tantalum phosphide (space group I41md, tetragonal)
functional: PBEsol + non-self-consistent spin-orbit coupling on rescaled r²SCAN geometries
remark: not checked against measurements
bulk ballistic conductance per area at 300 K (along [1-10]): 0.0382 ×10¹⁵ S/m²

Mo3Al (space group Pm-3n, cubic)
functional: PBEsol + non-self-consistent spin-orbit coupling on rescaled r²SCAN geometries
remark: not checked against measurements
bulk ballistic conductance per area at 300 K (along [001]): 0.554 ×10¹⁵ S/m²

tantalum (space group Im-3m, cubic)
functional: PBEsol on rescaled r²SCAN geometries
remark: not checked against measurements
bulk ballistic conductance per area at 300 K (along [100]): 1.85 ×10¹⁵ S/m²

cobalt aluminide (space group Pm-3m, cubic)
functional: RPBE on rescaled PBEsol geometries
remark: not checked against measurements
bulk ballistic conductance per area at 300 K (along [011]): 0.419 ×10¹⁵ S/m²

aluminum (space group Fm-3m, cubic)
functional: PBEsol on rescaled r²SCAN geometries
remark: not checked against measurements
bulk ballistic conductance per area at 300 K (along [100]): 1.55 ×10¹⁵ S/m²

tungsten (space group Im-3m, cubic)
functional: RPBE on rescaled r²SCAN geometries
remark: not checked against measurements
bulk ballistic conductance per area at 300 K (along [1-1-1]): 0.862 ×10¹⁵ S/m²

osmium (space group P63/mmc, hexagonal)
functional: PBEsol + non-self-consistent spin-orbit coupling on rescaled r²SCAN geometries
remark: not checked against measurements
bulk ballistic conductance per area at 300 K (along [0001]): 1.39 ×10¹⁵ S/m²

platinum silicide (space group Pnma, orthorhombic)
functional: PBEsol on rescaled r²SCAN geometries
remark: not checked against measurements
bulk ballistic conductance per area at 300 K (along [100]): 0.450 ×10¹⁵ S/m²

rhodium (space group Fm-3m, cubic)
functional: r²SCAN
remark: not checked against measurements
bulk ballistic conductance per area at 300 K (along [111]): 2.21 ×10¹⁵ S/m²

ruthenium aluminide (space group Pm-3m, cubic)
functional: r²SCAN
remark: not checked against measurements
bulk ballistic conductance per area at 300 K (along [011]): 1.36 ×10¹⁵ S/m²

Ag (space group Fm-3m)
functional: PBEsol on rescaled r²SCAN geometries
remark: not checked against measurements
bulk ballistic conductance per area at 300 K (along [1-10]): 0.925 ×10¹⁵ S/m²

tungsten disilicide (space group I4/mmm, tetragonal)
functional: PBEsol + non-self-consistent spin-orbit coupling on rescaled r²SCAN geometries
remark: not checked against measurements
bulk ballistic conductance per area at 300 K (along [110]): 0.132 ×10¹⁵ S/m²

vanadium disilicide (space group P6222, hexagonal)
functional: RPBE on rescaled r²SCAN geometries
remark: not checked against measurements
bulk ballistic conductance per area at 300 K (along [0001]): 0.414 ×10¹⁵ S/m²

rhodium silicide (space group P213, cubic)
functional: RPBE on rescaled r²SCAN geometries
remark: not checked against measurements
bulk ballistic conductance per area at 300 K (along [1-21]): 0.105 ×10¹⁵ S/m²

RuSi (space group Pm-3m)
functional: r²SCAN
remark: not checked against measurements
bulk ballistic conductance per area at 300 K (along [111]): 0.435 ×10¹⁵ S/m²

Ru2Si (space group Pnma, orthorhombic)
functional: PBEsol + non-self-consistent spin-orbit coupling on rescaled r²SCAN geometries
remark: not checked against measurements
bulk ballistic conductance per area at 300 K (along [100]): 0.491 ×10¹⁵ S/m²